Simulation summary

PBEsol on HSE06 bands + spin-orbit coupling run on Al2CS (P-4m2), +2.25% shear strain between [001] and [110] finished: electron mobility at 300 K (mean over directions) = 807.3 cm²/(V s), hole mobility at 300 K (mean over directions) = 166.3 cm²/(V s)
PBEsol on HSE06 bands + spin-orbit coupling run on GaAlP2 (P-4m2), +6.75% shear strain between [100] and [001] finished: electron mobility at 300 K (mean over directions) = 320.3 cm²/(V s), hole mobility at 300 K (mean over directions) = 309.3 cm²/(V s)
PBEsol on HSE06 bands + spin-orbit coupling run on InAl2P2Sb (I-4m2) finished: electron mobility at 300 K (mean over directions) = 329.9 cm²/(V s), electron mobility at 300 K (in the basal plane) = 465.7 cm²/(V s), electron mobility at 300 K (along c) = 58.30 cm²/(V s), hole mobility at 300 K (mean over directions) = 526.1 cm²/(V s), hole mobility at 300 K (in the basal plane) = 639.9 cm²/(V s), hole mobility at 300 K (along c) = 298.3 cm²/(V s)
PBEsol on HSE06 bands + spin-orbit coupling run on ZnAlPSe (R3m), +0.8% biaxial strain in the (0001) plane finished: electron mobility at 300 K (mean over directions) = 188.4 cm²/(V s), electron mobility at 300 K (in the strained plane, on average) = 197.0 cm²/(V s), electron mobility at 300 K (normal to the strained plane) = 171.4 cm²/(V s)
PBEsol on HSE06 bands + spin-orbit coupling run on ScGaAl2N4 (Cmmm), +2.4% uniaxial strain along [100] finished: electron mobility at 300 K (mean over directions) = 191.6 cm²/(V s), electron mobility at 300 K (along the stress) = 277.1 cm²/(V s), electron mobility at 300 K (across the stress, on average) = 148.8 cm²/(V s), hole mobility at 300 K (mean over directions) = 79.53 cm²/(V s), hole mobility at 300 K (along the stress) = 39.23 cm²/(V s), hole mobility at 300 K (across the stress, on average) = 99.68 cm²/(V s)
PBEsol on HSE06 bands + spin-orbit coupling run on KYSeTe (R3m) finished: electron mobility at 300 K (mean over directions) = 32.20 cm²/(V s), electron mobility at 300 K (in the basal plane) = 36.07 cm²/(V s), electron mobility at 300 K (along c) = 24.46 cm²/(V s), hole mobility at 300 K (mean over directions) = 40.12 cm²/(V s), hole mobility at 300 K (in the basal plane) = 55.20 cm²/(V s), hole mobility at 300 K (along c) = 9.967 cm²/(V s)
PBEsol on HSE06 bands + spin-orbit coupling run on HfAuGa (F-43m) finished: electron mobility at 300 K (mean over directions) = 331.3 cm²/(V s), hole mobility at 300 K (mean over directions) = 78.58 cm²/(V s)
PBEsol on HSE06 bands + spin-orbit coupling run on BaMgTe2 (R-3m) finished: electron mobility at 300 K (mean over directions) = 58.98 cm²/(V s), electron mobility at 300 K (in the basal plane) = 56.99 cm²/(V s), electron mobility at 300 K (along c) = 62.97 cm²/(V s), hole mobility at 300 K (mean over directions) = 67.59 cm²/(V s), hole mobility at 300 K (in the basal plane) = 50.05 cm²/(V s), hole mobility at 300 K (along c) = 102.7 cm²/(V s)